Computed values

With rev-vdW-DF2, we obtain for Ru(CH3C(CH)C(CH2)CH3)(CO)3(ad) → Ru(CO)3(ad) + CH3C(CH)C(CH2)CH3(ad) on RuAl(110) (Al/Ru termination) (remark: this method missed its lab check; the barrier may be far too high, as the path may not begin at the reactant's lowest pose) an E_TS − E_IS, with the adsorbed reactant as initial state of 0.97 eV.

With r2SCAN+rVV10//rev-vdW-DF2, we obtain for the reaction HI* → H* + I* on Ir(111) precovered with 2.5 Me-amd per nm² (1.61 nm² cell, Me-amd: N,N'-dimethylacetamidinate) (remark: the same calculation in rev-vdW-DF2 missed its lab check on clean surfaces' barriers; the saddle is mainly another motion than the bond's breaking) an E_TS − E_IS, with the adsorbed reactant as initial state of 0.23 eV and a reverse activation barrier from the separately adsorbed products of 2.26 eV.

With optB88-vdW//rev-vdW-DF2, we obtain for CHCCHCHCHCCH* dissociation to CHCCHCHCHCC* + H* at the (100) surface of rhodium (remark: the same calculation in rev-vdW-DF2 missed its lab check) an E_TS − E_IS, with the adsorbed reactant as initial state of 0.94 eV.

With r2SCAN+rVV10//rev-vdW-DF2, we obtain for the reaction MoO2Cl2* → MoO2Cl* + Cl* on Mo(110) precovered with 3.6 CH3 per nm² (1.12 nm² cell) (remark: the same calculation in rev-vdW-DF2 missed its lab check on clean surfaces' barriers) an E_TS − E_IS, with the adsorbed reactant as initial state of 0.54 eV.

With RPBE//rev-vdW-DF2, we obtain for *H2O → *OH + *H on CH2CHCH2*-precovered Ru(0001), 2.9 CH2CHCH2* nm⁻² (periodic surface cell of 1.02 square nanometres) (remark: the reactant is unbound in this method, so this means little) an E_TS − E_IS, with the adsorbed reactant as initial state of 0.68 eV.

Calculations on the reaction Al(dmap)(CH3)* → Al(dmap)* + CH3* on Al/Cu-terminated θ-CuAl2(101) (dmap: 1-dimethylamino-2-propoxide) with rev-vdW-DF2 (remark: this method missed its lab check) yield an E_TS − E_IS, with the adsorbed reactant as initial state of 0.95 eV.

Calculations on the reaction SiFN(CH3)2* → N(CH3)2* + SiF* on Ni/Si-terminated NiSi(010) (axes b < a < c) with r2SCAN+rVV10//rev-vdW-DF2 (remark: the same calculation in rev-vdW-DF2 missed its lab check) yield an E_TS − E_IS, with the adsorbed reactant as initial state of 0.35 eV.

Calculations on dissociation of surface-bound cyclo[C(CHCH2)CCHCHCH] into cyclo[C(CHCH2)CCCHCH]* and H* on NiAl(100) terminated by Al with RPBE//rev-vdW-DF2 yield an E_TS − E_IS, with the adsorbed reactant as initial state of 1.33 eV.